First-principles data

With LDA on r2SCAN+rVV10 geometries, we obtain for a polar Pca2_1 Hf$_{0.5}$Zr$_{0.5}$O$_{2}$(001) slab between the (110) faces of two tungsten electrodes shorted together (8 cation planes thick, ordered alloy, bcc W strained to fit the film, abrupt single-domain model, polarization counted from cubic fluorite, with 1/2 F added for each outermost cation at its top interface, at the bottom electrode) (remark: the same calculation in r2SCAN+rVV10 missed its lab check; includes any change in the interface's bonding) a change in the electron barrier on polarization switching (pointing away from the electrode minus toward it) of -0.16 eV.